Calculated properties

one Cu adatom on free-standing monolayer 1H-MoS2 with a 21.8° pentagon/heptagon tilt grain boundary (Mo-Mo bonded), at the transition state for passing through by r²SCAN+rVV10 → sheet distortion energy (E_dist) 1.08 eV
CH2CHCHC adsorbate on the Si termination of TiSi(210) (axis convention b < c < a) by rev-vdW-DF2 → shortest adsorbate-to-substrate C–Si bond distance 1.91 Å, shortest adsorbate-to-substrate C–Ti bond distance 2.07 Å, longest carbon-carbon bond length in the adsorbate 1.45 Å, maximum C-H bond length within the adsorbate 1.10 Å
clean (-111) facet of monoclinic HfO2, reaction Hf(NEtMe)4 → Hf(NEtMe)3* + NEtMe* (dissociative adsorption), 1.31 nm² cell by RPBE//r²SCAN+rVV10 (remark: r2SCAN+rVV10 missed its lab check on barriers; a higher saddle may lie on the way; a lower path may exist; a more strongly bound state lies off this path; crowded by its periodic images; the saddle covers only a later part of the step) → activation energy from the adsorbed state 0.69 eV, overall activation energy, largest rise from any state to a later one 1.38 eV
Si-terminated CrB-type ScSi(110) with a flat, clean surface, cut with its top layer 0.60 Å above the next (Si) layer, primitive surface cell by r²SCAN + Boltzmann transport (remark: this method missed its lab check on pure metals) → complement of the specularity parameter, 1 - p (0 for specular scattering) 0.652, surface-scattering contribution to the resistivity–thickness product per surface, thick-film limit, averaged over current directions 17.29 μΩ cm nm, thickness-normalised excess resistivity Δρ·d for one surface of a thick film, current in the [001] direction 1.44 μΩ cm nm, thickness-normalised excess resistivity Δρ·d for one surface of a thick film, current in the [1-10] direction 33.23 μΩ cm nm, non-specularity 1 − p of electron scattering, unrelaxed geometry (0 if specular) 0.652, thickness-normalised excess resistivity Δρ·d for one surface of a thick film, 100% diffuse scattering 26.51 μΩ cm nm
gas-phase reaction AlH2(NH2) → AlH2 + NH2 by ωB97M(2)//PBE0-D3(BJ) (remark: not checked against measurements) → bond dissociation energy at 298 K (as an enthalpy) 463.4 kJ/mol
Si-N bond breaking in silicon nitride (modeled by the cluster Si(NH2)2(OH)-NHSiH3) by H2O with assistance from F⁻ in aqueous solution, 3 further explicit waters, etchant at 1 mol/L, associative path by ωB97M-V/SMD//B3LYP-D4 (remark: this method missed its lab check) → free energy of the pre-reaction complex with respect to the isolated reactants at 25 °C 14.7 kJ/mol, Gibbs free energy of the first transition state (Si-O bond formation) relative to the separated reactants at 25 °C 75.6 kJ/mol, free energy of intermediate 1 (adduct) at 25 °C with respect to the separated reactants 61.9 kJ/mol, Gibbs free energy of TS2 (2 H transfers) relative to the separated reactants at 25 °C 64.0 kJ/mol, G(INT2, adduct) − G(separated reactants) at 25 °C 1.9 kJ/mol, Gibbs free energy change for forming the third intermediate (adduct) from the isolated reactants at 25 °C 56.5 kJ/mol
GaAs in F-43m, ordered alloy with Zn on 1 of 8 Ga sites, neutral Ga7ZnAs8 cell of symmetry F-43m, in tension along [111], other stresses relaxed by r2SCAN → ε_trans (⊥ load, ⊥ [1-10]) at ε_axial = +15% -2.0 %, ε_trans (⊥ load, ⊥ [1-10]) at ε_axial = +16.5% -2.0 %, ε_trans (⊥ load, ⊥ [1-10]) at ε_axial = +17.5% -2.0 %, ε_trans (⊥ load, ⊥ [1-10]) at ε_axial = +18.8% -2.0 %, ε_trans (⊥ load, ⊥ [1-10]) at ε_axial = +20% -1.8 %
methylated amorphous SiO2 (a model of SiOCH), with 2.8 Si-CH3 and 1.4 OH per nm², carrying the product of O-H* + Ru(dmbd)(CO)3 → O-Ru(CO)3(dmbd·H)*, reaction Ru(CO)3(dmbd·H)* + H2 → RuH(CO)3(dmbd·H)* + H* (with that H on an atom that held the fragment), 1.45 nm² cell, gas at 10 Pa by transition-state theory on ωB97M-V//r²SCAN+rVV10 (remark: not checked against measurements; one patch of a glass that a learned potential made; the slab may have a lower form; with estimated vibrations) → log10 of the rate constant from the adsorbed state in s⁻¹ at 250 °C -1.0
interstitial H in amorphous In-Ga oxide (In:Ga = 1:2), mean over sites by HSE06 (relaxed in HSE06) (remark: a learned potential made the glass; not checked against measurements; the RPA puts such levels lower in energy; some of its traps are shallow in r2SCAN, and may ionise in a larger cell) → (+/−) thermodynamic transition level below the conduction band edge -0.51 eV, (+1/-1) charge transition level below the conduction band minimum, after any downhill hop in each charge state -0.52 eV
silicon-I, interstitial Ta atom (Ta(i)), in the lowest form on its migration path by r2SCAN (remark: this method missed its lab check) → algebraically smallest eigenvalue of P_ij, the elastic dipole tensor, in the 0 charge state (positive if the crystal expands) 3.4 eV, median of the three elastic dipole tensor eigenvalues for the defect with charge 0 (positive when the crystal tends to expand) 3.4 eV, maximum eigenvalue of the elastic dipole tensor P_ij for q = 0 (positive = expansive) 4.6 eV
aqueous acid–base equilibrium [MoO2(H2PO4)2(H2O)2] ⇌ H⁺ + [MoO2(H2PO4)2(OH)(H2O)]⁻, ligand, in any protonation state: phosphate by LC-ωPBE-D3(BJ)/SMD//B3LYP-D4 with no outer waters and a literature proton hydration energy (remark: the same calculation in ωB97M-V/SMD missed its lab check; the method's mean absolute error on like measurements is 4.1 log units) → ionisation constant pKa at 25 °C -3.6
AlCl3 on clean Si0.5Ge0.5(100), p(2×2) reconstruction with asymmetric (buckled) dimers, coverage 0.82 per nm², intact by rev-vdW-DF2//r²SCAN+rVV10 (remark: the same calculation in r2SCAN+rVV10 missed its lab check; one random arrangement of the alloy) → E(adsorbate/surface) − E(surface) − ½E(Al2Cl6) -1.16 eV
the reaction cyclo[CH2CH2CH2CHCHCH]* → chd* + H* on Cu(111), chd: 1,3-cyclohexadiene by harmonic transition-state theory on rev-vdW-DF2 (remark: this method missed its lab check on barriers) → log10(k_1/s⁻¹), forward step, T = 200 °C 5.7, log10(k_1/s⁻¹), forward step, T = 300 °C 7.1, log10(k_1/s⁻¹), forward step, T = 400 °C 8.0, base-10 logarithm of the per-site reverse rate constant in s⁻¹ at 300 °C and unit coverages 7.8
gaseous Ni(NMe2)2, name: bis(dimethylamido)nickel by ωB97M-V//ωB97X-D3(BJ) (remark: not checked against measurements; a ground state's spin is unsure) → vertical first electron affinity 1.23 eV, adiabatic electron affinity 1.38 eV
sinoite (disilicon dinitride oxide), F at the O position (F(O)) by r2SCAN → Bader charge on F for defect charge state q = +1 -0.93 e, Bader charge on F for defect charge state q = -1 -0.89 e
bare W(110) slab, reaction HfCp(NMe2)3 → Hf(C5H5)(NMe2)2* + NMe2* (HfCp(NMe2)3 = (cyclopentadienyl)tris(dimethylamido)hafnium) at a full inhibitor layer of butanethiol (bound by BuSH → C4H9* + S* + ½ H2; 2.7 per nm²), 1.48 nm² cell by rev-vdW-DF2//r²SCAN+rVV10 (remark: not checked against measurements; the inhibitors move aside, over an unknown barrier) → reaction energy with the products still adsorbed, referenced to the separated reactants 0.62 eV
Rh(CH3C(O)CHC(CH2)O)(C2H4)2 adsorbed on Rh(111) precovered with 15.9 Si per nm², 1.57 nm² cell by RPBE//rev-vdW-DF2 (remark: the same calculation in rev-vdW-DF2 missed its lab check on clean surfaces) → E_form using solid Rh and CH4, H2O and H2 gases as references 12.04 eV
H2S adsorbed on chlorinated α-Al2O3(0001), with 5.1 terminal Cl and 5.1 bridging OH per nm², coverage 0.73 per nm², intact by rev-vdW-DF2//r²SCAN+rVV10 (remark: not checked against measurements) → electronic adsorption energy ΔE_ads, exothermic negative -0.36 eV
N + Cr system (two neutral atoms in free space), lowest electronic state found by scalar-relativistic r²SCAN → HOMO energy at 0.8 Å -3.12 eV, HOMO energy at 0.9 Å -3.35 eV, HOMO energy at 1 Å -3.65 eV, HOMO energy at 1.1 Å -4.00 eV, HOMO energy at 1.2 Å -4.33 eV, HOMO energy at 1.3 Å -4.63 eV
ZnF2(110), reaction Zn* + 2 F* + NH3(g) → Zn vacancy + ZnF2(NH3)(g) at a top Zn atom (originally bonded to 5 F), 1.65 nm² cell by ωB97M-V//r²SCAN+rVV10 (remark: not checked against measurements) → overall energy of reaction per atom etched 2.92 eV
a free-standing (101) film of 6 cation layers cut from tetragonal (P42/nmc) HfO2, indexed on a 3.6 × 3.6 × 5.2 Å cell, bare, doped with 1 Ba for Hf and 1 O vacancy per 45 Å² cell, dopants in the second cation layer by LDA on r²SCAN+rVV10 geometries (remark: not checked against measurements; the doped film is only metastable) → solution energy (taking up rock-salt BaO and giving off monoclinic HfO2) -0.087 eV per Ba, dopant-induced shift in the vacuum-level step ΔE_vac (dopant side minus far side) -0.54 eV
MoC (molybdenum monocarbide) in No. 187, interstitial H atom (H(i)), under 1 bar of H2, if no compound forms by PBEsol on rescaled r²SCAN geometries (remark: not checked against measurements) → log10 of the hydrogen solubility (atoms per host atom) at 100 °C -11.3, log10 of the hydrogen solubility (atoms per host atom) at 400 °C -7.9, log10 of the hydrogen solubility (atoms per host atom) at 800 °C -6.4
NiAl (nickel monoaluminide) in No. 221, randomly distributed Al vacancies, 6.1 per 100 lattice sites, or 12% of the Al sites, atoms at rest, averaged over directions by r²SCAN + Kubo-Greenwood on PBEsol geometries (remark: not checked against measurements) → residual (zero-temperature) resistivity 23.5 μΩ cm, residual resistivity per unit defect concentration 3.8 μΩ cm per % of sites
amorphous InGaZnO4 with 6.9 OH per nm², surface Zn atom (bonded to 3 O, and to Cl of the adsorbate; 0.8 Å below the adsorbate-free surface's top heavy atom) beside intact adsorbed Si2Cl6, coverage 0.86 per nm² by r²SCAN ΔSCF on r²SCAN+rVV10 geometries (remark: its lab check passed, but had no case like this; one small patch, and a learned potential made the glass; the surface is metastable, as it has a lower form; its calibration, in a metal, may not carry over; at best metastable, as a reacted form is lower; a bond of the surface opens) → Zn 2p3/2 core-electron binding energy (CEBE) from the adsorbate-free substrate's vacuum level on a scale anchored to one measured line 1026.77 eV